According to HSEsol, δ-AlK<sub>3</sub>F<sub>6</sub> (+2% (001) biaxial strain) has a calculated min. direct gap of 8.248 eV. According to HSE06, SnCoCuS<sub>4</sub> (space group Imma) has a calculated min. direct gap of 1.402 eV. According to HSE06, Ga4AlPN6 (space group R3) (on the lattice of Ga4AlBN6) has a calculated min. direct gap of 2.589 eV and a harmonic average of the effective mass of holes over crystal directions of 1.367 m_0. At the QSGW level, InPbIO6 (space group P312) shows a calculated min. direct gap of 4.874 eV.